1. AlVW in P3m1, No. 156: TM near-Fermi-level density of states (DOS, window half-width ≈ 0.2 eV) 0.407 states/eV per atom, average Fermi velocity 3.958 10⁵ m/s